| crystal | space group | case | functional | remark | result |
|---|---|---|---|---|---|
| Cu2SiSe3 | Cm | Cm order with 50% unlike pairs | optB86b-vdW | - | density of states N(E) averaged over approximately E_F ± 0.4 eV 0.313 states/eV per atom; ΔE vs. Imm2 order 81.94 meV atom⁻¹ |
| HfNi4P2 | No. 136 | - | GGA-PBE | - | maximum spin magnetic moment on a single atom 0.000 Bohr magnetons |
| Ta2In3 | P4/m | - | HSE06 hybrid DFT | - | calculated electronic band gap 0.00 eV |
| Ag3AsO4 | No. 218 | at 8 GPa | r2SCAN+D4 | - | density of states N(E) averaged over approximately E_F ± 0.4 eV 0.248 states/eV per atom |
| Al6NP4As | No. 156 | at 2 GPa | GGA-PBEsol | - | calculated direct band gap 0.189 eV |
| NiAuAgIn2 | No. 156 | - | r2SCAN meta-GGA | - | density of states N(E) averaged over approximately E_F ± 0.2 eV 0.459 states/eV per atom |
| Fe2Pd9Bi | I4/mmm | - | GGA-PBEsol | not the ground state | lattice constant a 5.540 Å; cell parameter along the c axis 23.40 Å; calculated density 11.83 g/cm^3; avg. NN distance r_NN 2.722 Å; minimum first-shell coordination distance d_min of Bi 2.770 Å; maximum first-shell Bi–neighbour separation r_max 2.820 Å |
| Ta2TiMoSi4 | No. 25 | +1% uniaxial strain along [010], other dimensions held | HISS | - | density of states N(E) averaged over approximately E_F ± 0.2 eV 0.300 states/eV per atom; strain energy E_s 2.128 meV atom⁻¹; uniaxial stress σ (positive in tension) 3.877 GPa |